Compound, Case, Theory, Remark, Core-level C 1s binding-energy shift (relative to C bonded to 3 H and N in gaseous HNMe2) [eV], Initial-state part of the C 1s shift (relative to C bonded to 3 H and N in gaseous HNMe2) [eV], Final-state (screening) part of the C 1s shift (relative to C bonded to 3 H and N in gaseous HNMe2) [eV]
"dehydrated a-SiO2 (strained, exposed Si sites, 1.4 free OH nm⁻²)", "C atom (bonded to 3 H and N; one of 2 alike) of intact adsorbed HNMe2, adsorbed at a surface density of 0.69 × 10¹⁴ per cm²", r2SCAN ΔSCF on r2SCAN+rVV10 geometries, "not checked against measurements; one small patch, and a learned potential made the glass; the surface is metastable, as it has a lower form", 1.14, 1.98, -0.84